DFT results

HfGeO<sub>3</sub> (R-3, No. 148)
functional: phonons at Γ and the response to a field (r²SCAN+rVV10)
static dielectric constant ε<sub>s</sub> (AMSET input): 17.5
effective polar phonon energy: 74 meV

CdGaSbTe (R3m)
functional: phonons at Γ and the response to a field (r²SCAN+rVV10)
static dielectric constant ε<sub>s</sub> (AMSET input): 14.5
effective polar phonon energy: 22 meV

Li2PbGeS4 (I-42m), temperature: 600, bands: hse06, carriers: holes, doping: 19
functional: phonons at Γ and the response to a field (r²SCAN+rVV10)
static dielectric constant ε<sub>s</sub> (AMSET input): 66.0
effective polar phonon energy: 20 meV

La3CuSiSe7 (P63)
functional: phonons at Γ and the response to a field (r²SCAN+rVV10)
static dielectric constant ε<sub>s</sub> (AMSET input): 14.9
effective polar phonon energy: 23 meV